With DFT-r2SCAN, we obtain for Ag3Mg4Rh2 (10-10) [P-3m1] (film thickness 3.8 Å) (remark: doubtful) a DOS within ~0.2 eV of E_F of 0.375 states/eV per atom.
With HISS, we obtain for Ag2GeHgS3Te (010) [Cm] (film thickness 4.0 Å) an ionization energy of 6.54 eV.
Calculations on neutral V_Cu (9-fold site) in copper(I) telluride [C2/m] (24-atom supercell) with HSEsol yield a DOS within ~0.4 eV of E_F of 0.163 states/eV per atom.
With DFT-r2SCAN, we obtain for neutral V_Mo in Cu2MoTi5 [I4/mmm] (32-atom supercell, elemental reference states) an energy of formation of 2.84 eV.
With DFT-PBEsol, we obtain for HfSiTi (010) [Pnma] (film thickness 5.5 Å) a DOS within ~0.2 eV of E_F of 1.040 states/eV per atom.
With DFT-r2SCAN, we obtain for AgIIn2Te3 (010) [Cm] (film thickness 4.4 Å) a surface energy γ of 0.25 J m⁻².
Calculations on As_Ti in C15 Co2Ti (on 1 of 8 sublattice sites) with DFT (LDA) yield a DOS within ~0.4 eV of E_F of 1.346 states/eV per atom, a net spin magnetic moment per cell of 0.002 μ_B and a max. atomic spin moment m_s of 0.000 μ_B.
With PET-MAD-S 1.6+D3(BJ) (machine-learned potential), we obtain for AlPS3Se [P1] a cell volume per atom of 23.1 Å³ per atom.
Calculations on a neutral Sr interstitial in SrHfCu4Al2 [P-6m2] (32-atom cell, from the pure elements) with SevenNet-l3i5 (machine-learned potential) yield an energy of formation of 1.69 eV.
Calculations on InSSc2 (11-20) [R3m] (film thickness 3.5 Å) with DFT-HSE06 yield a DOS within ~0.2 eV of E_F of 0.753 states/eV per atom.
With DFT (LDA), we obtain for a neutral Si vacancy in Ti2VSi2Ge [Cmmm] (36-atom cell) a DOS within ~0.4 eV of E_F of 0.740 states/eV per atom.
With r²SCAN+SOC, we obtain for AsHf [Cmcm] a cell volume per atom of 19.3 Å³ per atom.
With r²SCAN-L, we obtain for FeLiMgO3 [C2] a max. atomic spin moment m_s of 3.877 μ_B.
With PET-MAD-S 1.6 (machine-learned potential), we obtain for Ti5Al [Cmmm] a cell volume per atom of 16.9 Å³ per atom.
With MACE-MPA-0+D3(BJ) (machine-learned potential), we obtain for BaLaO6SrTa [Cm] a maximum zone-centre phonon frequency ω_max of the modelled cell of 746.7 1/cm.
Calculations on In3Ir5 [Cmmm] with DFT-PBEsol yield a DOS within ~0.4 eV of E_F of 0.909 states/eV per atom.